Calculated properties

Compound; Space group; Functional; r2SCAN band gap without spin-orbit coupling [eV]
MgZn2F6; P42/mnm; r2SCAN meta-GGA; 5.18
CsRb₃Cl₄; No. 65; r2SCAN meta-GGA; 5.57